Within HSE06 on r²SCAN geometries, a Zn atom (bonded to 4 O; 3.90 Å from the defect) at an O vacancy (charge 0; the missing O was bonded to 1 In, 1 Ga and 2 Zn; nearest metals Ga at 1.5 Å, In at 1.9 Å, Zn at 2.2 Å, Zn at 2.5 Å and In at 3.5 Å) in amorphous InGaZnO4 (cooled at 270 K/ps) (remark: such values missed their lab check; a learned potential made the glass) is found to have a quadrupole coupling C_Q of ⁶⁷Zn of 22.6 MHz.
Within HSE06 on r²SCAN geometries, a Zn atom (bonded to 4 O; to 3 O without the defect; 3.46 Å from the defect) at interstitial H (charge -1; as H on metal; nearest metals In at 1.9 Å, In at 1.9 Å, Zn at 3.5 Å, Zn at 3.5 Å and In at 3.6 Å) in amorphous In-Ga-Zn-O (In:Ga:Zn = 4:2:3) (remark: such values missed their lab check; a learned potential made the glass; usually not the lowest form at this charge; includes a lasting rearrangement of the glass; the sign means little, as η is near 1) is found to have a quadrupole coupling C_Q of ⁶⁷Zn of -34.2 MHz.
A Zn atom (bonded to 4 O at 1.94 to 2.00 Å) in amorphous In-Ga-Zn-O (In:Ga:Zn = 2:1:1) (quenched, defect-free, sample ID 1) was studied in HSE06 on r²SCAN geometries (remark: such values missed their lab check; a learned potential made the glass), where its quadrupole coupling C_Q of ⁶⁷Zn equals 17.5 MHz.
A Zn atom (with a share of the trapped electrons; neighbours O at 1.98, 2.04 and 2.05 Å; nearest metal Ga at 2.38 Å; 3.55 Å from the defect) at interstitial H (charge -1; as a hydroxyl; nearest metals Zn at 2.4 Å, Ga at 2.5 Å, Zn at 2.5 Å, Zn at 2.5 Å and Ga at 3.0 Å) in Ga-Zn-O in the amorphous phase (Ga:Zn at. ratio 1:2) was studied in HSE06 on r²SCAN geometries (remark: such values missed their lab check; a learned potential made the glass; metals trap two of the electrons, and in HSE06 such forms are almost never as stable as charge +1), where its quadrupole coupling C_Q of ⁶⁷Zn equals -24.5 MHz and its field-gradient asymmetry η equals 0.60.
A Zn atom (bonded to 4 O; 3.86 Å from the defect) at an O vacancy holding one H (charge +1; as H on metal; the missing O was bonded to 4 Zn; nearest metals Zn at 2.0 Å, Zn at 2.0 Å, Zn at 2.0 Å, Zn at 3.0 Å and Zn at 3.4 Å) in amorphous In-Ga-Zn oxide (In:Ga:Zn = 1:1:4) was studied in DFT (r2SCAN) (remark: such values missed their lab check; a learned potential made the glass; the sign means little, as η is near 1), where its quadrupole coupling C_Q of ⁶⁷Zn equals -16.7 MHz and its field-gradient asymmetry η equals 0.99.
A Zn atom (bonded to 4 O; 3.35 Å from the defect) (the higher in coupling of 2 such) at an O vacancy (charge +2; the missing O was bonded to 1 In and 3 Zn; nearest metals Zn at 1.7 Å, In at 2.0 Å, Zn at 2.6 Å, Zn at 3.1 Å and Zn at 3.2 Å) in In-Zn-O in the amorphous phase (In:Zn at. ratio 1:3) was studied in HSE06 on r²SCAN geometries (remark: such values missed their lab check; a learned potential made the glass), where its quadrupole coupling C_Q of ⁶⁷Zn equals 17.3 MHz.
Within DFT (r2SCAN), a Zn atom (bonded to 4 O at 1.91 to 1.99 Å) in amorphous In-Ga-Zn-O (In:Ga:Zn = 1:3:6) (quenched, defect-free, sample ID 2) (remark: such values missed their lab check; a learned potential made the glass) is found to have a quadrupole coupling C_Q of ⁶⁷Zn of -13.9 MHz and a field-gradient asymmetry η of 0.84.
Within LAK on r²SCAN geometries, a Zn atom (bonded to 4 O at 1.88 to 2.30 Å) in In-Zn-O in the amorphous phase (In:Zn at. ratio 1:1) (quenched, defect-free, sample ID 2) (remark: such values missed their lab check; a learned potential made the glass) is found to have a quadrupole coupling C_Q of ⁶⁷Zn of 30.4 MHz.
Within DFT (r2SCAN), a Zn atom (neighbours O at 1.89, 1.96 and 1.97 Å; H at 1.74 Å; nearest metal Zn at 2.96 Å; 1.74 Å from the defect) at an O vacancy holding one H (charge +1; as H on metal; the missing O was bonded to 2 In and 2 Zn; nearest metals In at 1.9 Å, Zn at 1.9 Å, In at 2.4 Å, Zn at 2.4 Å and Zn at 3.7 Å) in amorphous In-Ga-Zn-O (In:Ga:Zn = 2:1:3) (remark: such values missed their lab check; a learned potential made the glass) is found to have a quadrupole coupling C_Q of ⁶⁷Zn of 24.6 MHz and a field-gradient asymmetry η of 0.72.
A Zn atom (bonded to 4 O at 1.93 to 2.06 Å) in amorphous In-Zn oxide (In:Zn = 1:5) (defect-free, quenched sample 1) was studied in LAK on r²SCAN geometries (remark: such values missed their lab check; a learned potential made the glass), where its quadrupole coupling C_Q of ⁶⁷Zn equals 8.2 MHz.
A Zn atom (bonded to 4 O; 3.60 Å from the defect) at an O vacancy holding one H (charge -1; as H on metal; the missing O was bonded to 2 Ga and 2 Zn; nearest metals Ga at 1.5 Å, Ga at 1.6 Å, Zn at 1.9 Å, Zn at 2.4 Å and Zn at 2.9 Å) in Ga-Zn-O in the amorphous phase (Ga:Zn at. ratio 1:1) was studied in LAK on r²SCAN geometries (remark: such values missed their lab check; a learned potential made the glass; metals trap two of the electrons, and in HSE06 such forms are almost never as stable as charge +1), where its quadrupole coupling C_Q of ⁶⁷Zn equals -16.3 MHz.
A Zn atom (bonded to 4 O at 1.91 to 2.02 Å) in amorphous In-Ga-Zn-O (In:Ga:Zn = 2:2:1) (quenched, defect-free, sample ID 8) was studied in r²SCAN with semicore states (remark: such values missed their lab check; a learned potential made the glass), where its quadrupole coupling C_Q of ⁶⁷Zn equals 18.0 MHz.
A Zn atom (bonded to 4 O; to 5 O without the defect; 2.73 Å from the defect) at interstitial H (charge -1; as H on metal; nearest metals In at 1.8 Å, In at 2.3 Å, In at 2.4 Å, Zn at 2.7 Å and In at 3.4 Å) in amorphous In-Ga-Zn-O (In:Ga:Zn = 5:1:3) was studied in LAK on r²SCAN geometries (remark: such values missed their lab check; a learned potential made the glass; usually not the lowest form at this charge; includes a lasting rearrangement of the glass), where its quadrupole coupling C_Q of ⁶⁷Zn equals 27.9 MHz.
A Zn atom (bonded to 5 O; 3.04 Å from the defect) at an O vacancy (charge +2; the missing O was bonded to 2 In and 2 Zn; nearest metals In at 2.2 Å, In at 2.3 Å, Zn at 2.4 Å, Zn at 2.8 Å and Zn at 3.0 Å) in amorphous In-Ga-Zn-O (In:Ga:Zn = 3:1:1) was studied in DFT (r2SCAN) (remark: such values missed their lab check; a learned potential made the glass), where its quadrupole coupling C_Q of ⁶⁷Zn equals -23.6 MHz and its field-gradient asymmetry η equals 0.78.
Within HSE06 on r²SCAN geometries, a Zn atom (bonded to 5 O; to 3 O without the defect; 2.40 Å from the defect) at an O vacancy (charge +2; the missing O was bonded to 1 In, 1 Ga and 1 Zn; nearest metals Zn at 2.4 Å, In at 2.5 Å, Ga at 2.8 Å, Zn at 3.1 Å and Zn at 3.3 Å) in amorphous In-Ga-Zn oxide (In:Ga:Zn = 1:3:2) (remark: such values missed their lab check; a learned potential made the glass) is found to have a quadrupole coupling C_Q of ⁶⁷Zn of 22.0 MHz.
Within DFT (r2SCAN), a Zn atom (bonded to 4 O; 3.53 Å from the defect) at interstitial H (charge -1; as a hydroxyl; nearest metals Zn at 2.3 Å, Zn at 2.4 Å, Ga at 2.5 Å, Zn at 2.5 Å and Zn at 2.6 Å) in Ga-Zn-O in the amorphous phase (Ga:Zn at. ratio 1:5) (remark: such values missed their lab check; a learned potential made the glass; it may ionize in a larger cell; metals trap two of the electrons, and in HSE06 such forms are almost never as stable as charge +1; includes a lasting rearrangement of the glass) is found to have a quadrupole coupling C_Q of ⁶⁷Zn of -16.0 MHz and a field-gradient asymmetry η of 0.70.
Within DFT (r2SCAN), a Zn atom (neighbours O at 1.92, 1.98, 2.01 and 2.03 Å; nearest metal Ga at 3.00 Å; 2.03 Å from the defect) at an O vacancy (charge +2; the missing O was bonded to 2 In and 1 Zn; nearest metals Zn at 2.0 Å, In at 2.3 Å, In at 2.6 Å, Ga at 3.2 Å and Zn at 3.3 Å) in amorphous In-Ga-Zn-O (In:Ga:Zn = 3:1:2) (remark: such values missed their lab check; a learned potential made the glass; the sign means little, as η is near 1) is found to have a quadrupole coupling C_Q of ⁶⁷Zn of -18.8 MHz and a field-gradient asymmetry η of 0.96.
A Zn atom (bonded to 6 O; 2.67 Å from the defect) at an O vacancy holding two H (charge +2; as one H on metal and a hydroxyl; the missing O was bonded to 3 In and 1 Ga; nearest metals Ga at 1.8 Å, In at 2.3 Å, In at 2.5 Å, In at 2.5 Å and Ga at 3.6 Å) in amorphous In-Ga-Zn oxide (In:Ga:Zn = 2:1:2) was studied in DFT (r2SCAN) (remark: such values missed their lab check; a learned potential made the glass), where its quadrupole coupling C_Q of ⁶⁷Zn equals 15.6 MHz and its field-gradient asymmetry η equals 0.44.
Within r²SCAN with semicore states, a Zn atom (bonded to 4 O at 1.94 to 2.08 Å) in amorphous In-Ga-Zn-O (In:Ga:Zn = 4:1:1) (quenched, defect-free, sample ID 3) (remark: such values missed their lab check; a learned potential made the glass) is found to have a quadrupole coupling C_Q of ⁶⁷Zn of 14.8 MHz.
Within LAK on r²SCAN geometries, a Zn atom (bonded to 4 O; 3.71 Å from the defect) at interstitial H (charge -1; as a hydroxyl; nearest metals Zn at 2.3 Å, Zn at 2.5 Å, In at 2.7 Å, In at 2.9 Å and In at 2.9 Å) in In-Zn-O in the amorphous phase (In:Zn at. ratio 2:1) (remark: such values missed their lab check; a learned potential made the glass; it may ionize in a larger cell; metals trap two of the electrons, and in HSE06 such forms are almost never as stable as charge +1; includes a lasting rearrangement of the glass; the sign means little, as η is near 1) is found to have a quadrupole coupling C_Q of ⁶⁷Zn of -21.5 MHz.
A Zn atom (bonded to 4 O; 3.81 Å from the defect) at an O vacancy (charge +2; the missing O was bonded to 4 In; nearest metals In at 1.7 Å, In at 2.1 Å, In at 2.3 Å, In at 2.5 Å and Zn at 3.2 Å) in amorphous In-Ga-Zn-O (In:Ga:Zn = 5:1:6) was studied in HSE06 on r²SCAN geometries (remark: such values missed their lab check; a learned potential made the glass; includes a lasting rearrangement of the glass), where its quadrupole coupling C_Q of ⁶⁷Zn equals -33.0 MHz.
A Zn atom (bonded to 4 O and 1 H; to 4 O without the defect; 2.02 Å from the defect) at an O vacancy holding two H (charge 0; as two H on metals; the missing O was bonded to 1 In, 2 Ga and 1 Zn; nearest metals Zn at 1.9 Å, Ga at 2.0 Å, In at 2.2 Å, Ga at 3.0 Å and Ga at 3.2 Å) in amorphous In-Ga-Zn oxide (In:Ga:Zn = 1:2:1) was studied in LAK on r²SCAN geometries (remark: such values missed their lab check; a learned potential made the glass; includes a lasting rearrangement of the glass; the sign means little, as η is near 1), where its quadrupole coupling C_Q of ⁶⁷Zn equals 23.7 MHz.